Simulation summary

ordered Cs0.5K0.5VN2 in #119 was studied in HSE06, where its energy of mixing from CsVN2 and KVN2 in the Fd-3m structure equals -3.736 meV/atom.